Q: What does r2SCAN+rVV10 give for the reaction H2O(g) + C2H5* → OH* + C2H6(g) (exchange with a surface group; the molecule's H atom bonds to the surface group's C atom, and the rest of the molecule stays on the surface) at a surface Ga atom on otherwise clean (11-20)-oriented GaN surface (H on an adjacent N, 1.14 nm² surface cell)?
A: The transition-state interatomic distance of the H–C bond made in the reaction is 1.30 Å, the TS bond length of the O–H bond that is cleaved is 1.40 Å, the TS bond length of the Ga–C bond that is cleaved is 2.11 Å and the lower bound on the imaginary mode frequency at the first-order saddle point is 897 1/cm.